| Formula | Symmetry | System | Method | Remark | Result |
|---|---|---|---|---|---|
| reaction Ir(hfac)(CO)2* → Ir(hfac)(CO)* + CO* on Ir(111) precovered with 4.3 C2H5 per nm² | - | 1.61 nm² cell, hfac: hexafluoroacetylacetonate | optB88-vdW//rev-vdW-DF2 | the same calculation in rev-vdW-DF2 missed its lab check on clean surfaces' barriers; any barrier to entering the layer is left out | Ea,app (from the gas-phase reactant) -1.58 eV |
| Mo | Im-3m, No. 229 | manganese atoms randomly occupying molybdenum lattice sites, 12.0 defects per 100 lattice sites, initialized ferromagnetically | GGA-PBEsol | from only two cells | typical nearest-neighbour Mn–Mn separation 2.84 Å; typical distance d(Mn–Mo) to the closest Mo atom 2.63 Å; typical nearest-neighbour Mo–Mo separation 2.65 Å |
| vapor-phase ligand metathesis of SiBr4 with GeH4 giving SiHBr3 and GeH3Br | - | - | ωB97M-V//ωB97X-D3(BJ) | - | Eckart tunneling coefficient of the highest-lying transition state at 100 °C 1; Eckart tunneling coefficient of the highest-lying transition state at 200 °C 1; Eckart tunneling coefficient of the highest-lying transition state at 300 °C 1; Eckart tunneling coefficient of the highest-lying transition state at 400 °C 1 |
| gaseous NiH2 | - | - | ωB97X-D3(BJ) | a ground state's spin is unsure | dipole moment μ 1.99 D |
| second transition state in the aqueous cleavage of the Si-O bond of Si(OH)2F-OH by acid hydrolysis with H3O⁺ | - | 3 further explicit waters, etchant at 1 mol/L, associative path; at this point: H transfer | ωB97M-V/SMD//B3LYP-D4 | - | Wiberg bond order (WBO) of the silicon–oxygen bond to the leaving group 0.62; q_IAO(central Si) 1.95 e; charge of the departing O atom in the intrinsic atomic orbital basis -0.80 e |
| AlN | - | C-Mg pair (C(N)–Mg(Al)), charge 0, spin 1, about Cs symmetry, nucleus: N with 4 Al at 1.87 to 1.92 Å, 3.11 Å from the atom with the most spin, mean of 2 alike | DD-PBE0 on HSE06 geometries | the ground state is unsure | a_iso(¹⁴N) 1.97 MHz; dipolar hyperfine coupling T of ¹⁴N (A∥ = A_iso + 2T) 1.83 MHz; e²Qq/h (¹⁴N) 0.44 MHz; ∫(ρ↑ − ρ↓) dV over the atom's Voronoi cell 0.062 electrons |
| unsaturated bond on a Ga atom bonded to three As atoms, close to the interface of HfO2 on GaAs(110) | - | 1.0 Å into the GaAs from interface 1, the upper (110) face of GaAs against HfO2, total charge 0, reaction: Ga• + H2 → Ga-H + H | r2SCAN+rVV10 | one path at one site in one model; not checked against measurements | reaction energy from isolated reactants to isolated products 1.48 eV |
| SiHCl3(ads) → SiHCl2(ads) + Cl(ads) on NbSi2(10-12) (Si termination, Si precoverage 13.7 nm⁻²) | - | surface cell area 1.53 nm² | RPBE//rev-vdW-DF2 | the surface itself rearranges; the layer has a lower arrangement that the search missed | reverse activation energy relative to the separately adsorbed products 2.26 eV |